DFT results

Within r2SCAN+U, CoZn2TeO6 [C2/c, No. 15] (at 600 K) is found to have a phonon thermal conductivity in the a direction inside one 100 nm grain of 2.3 W m⁻¹ K⁻¹, a lattice thermal conductivity along the b axis within a single 100 nm grain of 3.5 W m⁻¹ K⁻¹ and a lattice thermal conductivity along the c axis within a single 100 nm grain of 4.3 W m⁻¹ K⁻¹. CB electrons in 1T-zirconium(IV) selenide [P-3m1, No. 164] was studied in r2SCAN with spin–orbit coupling (remark: The undoped crystal's own electrons and holes change the coefficient by 10 μV/K or more up to 10¹⁹ per cm³ at 600 K and up to 10¹⁹ at 900 K, and the second set's often at heavier doping and lower temperature too. Those values hang on the gap, and on giving electrons and holes the same relaxation time. r2SCAN usually makes a gap too narrow. HSE06 gives these bands a gap of 0.80 eV), where its Seebeck coefficient at 600 K and a carrier concentration of 1e+18 cm⁻³ equals -268 μV/K, its Seebeck coefficient at 600 K and a carrier concentration of 1e+19 cm⁻³ equals -461 μV/K, its Seebeck coefficient at 600 K and a carrier concentration of 1e+20 cm⁻³ equals -282 μV/K and its Seebeck coefficient at 600 K and a carrier concentration of 1e+21 cm⁻³ equals -123 μV/K. RbSbB2O6 [Pmn2_1, No. 31] was studied in HSE, where its electronic dielectric constant equals 2.70, its optical refractive index equals 1.64, its double refraction equals 0.064, its sub-bandgap reflectance equals 0.059 and its electronic contribution to the polarizability equals 11.5 Å³ per formula unit. Within r2SCAN with spin–orbit coupling, CB electrons in CuAgY2O4 [P-6m2, No. 187] is found to have a Seebeck coefficient at 900 K and a carrier concentration of 1e+18 cm⁻³ of -643 μV/K, a Seebeck coefficient at 900 K and a carrier concentration of 1e+19 cm⁻³ of -445 μV/K, a Seebeck coefficient at 900 K and a carrier concentration of 1e+20 cm⁻³ of -253 μV/K and a Seebeck coefficient at 900 K and a carrier concentration of 1e+21 cm⁻³ of -104 μV/K. Within r²SCAN, β-tantalum oxide nitride is found to have a pressure shift rate of the highest-frequency vibrational mode of 3.7 cm-1/GPa, a mode Grüneisen parameter of the highest-frequency phonon of 1.28, a minimum Grüneisen coefficient of vibrational modes with wavenumbers of at least 50 cm-1 of -1.52 and a K of 291 GPa. Bi2GaHf6 [P-62m, No. 189] was studied in r²SCAN, where its maximum phonon energy equals 36 meV. Within HSE, Mn3O4 (manganomanganic oxide) [I4_1/a, No. 88] is found to have an electronic dielectric constant of 4.89, an optical refractive index of 2.21, a double refraction of 0.139, a sub-bandgap reflectance of 0.142 and an electronic contribution to the polarizability of 10.6 Å³ per formula unit. Measurements on Mn3O4 (hausmannite, I41/amd) find a size of the birefringence of 0.31 (at 589 nm). Measurements on Mn3O4 (tetragonal, I41/amd) find a refractive index of 2.46 (293 K). Within r²SCAN, BaSi4O9 [P-6c2] is found to have a pressure shift rate of the highest-frequency vibrational mode of 7.0 cm-1/GPa, a mode Grüneisen parameter of the highest-frequency phonon of 0.87, a minimum Grüneisen coefficient of vibrational modes with wavenumbers of at least 50 cm-1 of -2.5 and a K of 146 GPa. Within r²SCAN, InSb2Te4 [R-3m, No. 166] is found to have a ρ (I ∥ a) at 300 K of 230 uOhm cm and a c-axis resistivity at 300 K of 390 uOhm cm. Within r2SCAN with spin–orbit coupling, hole carriers in NaCl-type praseodymium monobismuthide (remark: The undoped crystal's own electrons and holes change the coefficient by 10 μV/K or more up to 10²⁰ per cm³ at 300 K, up to 10²¹ at 600 K and up to 10²¹ at 900 K, and the second set's often at heavier doping and lower temperature too. Those values, of which some even have their sign reversed, hang on the overlap, and on giving electrons and holes the same relaxation time. r2SCAN can close a real gap. In the DFT code and without spin-orbit coupling, HSE06 gives these bands no gap) is found to have a Seebeck coefficient at 900 K and a carrier concentration of 1e+18 cm⁻³ of -27 μV/K, a Seebeck coefficient at 900 K and a carrier concentration of 1e+19 cm⁻³ of -27 μV/K, a Seebeck coefficient at 900 K and a carrier concentration of 1e+20 cm⁻³ of -24 μV/K and a Seebeck coefficient at 900 K and a carrier concentration of 1e+21 cm⁻³ of 24 μV/K. Bi2Ge3S6 [C2/m] was studied in r²SCAN (remark: has imaginary modes; without LO-TO splitting), where its ω_max(Γ) equals 296 cm^-1. LiYP4O12 (lithium yttrium tetraphosphate) [C2/c, No. 15] was studied in r²SCAN, where its position of the strongest Raman peak equals 696 cm^-1, its percent of the area under the Raman spectrum due to the strongest band equals 23, its scattering efficiency of the strongest Raman-active phonon equals 44 ×10⁻⁹ per cm per sr, its combined scattering efficiency of all Raman-active modes equals 190 ×10⁻⁹ per cm per sr and its isotropic average of the electronic dielectric tensor equals 2.60.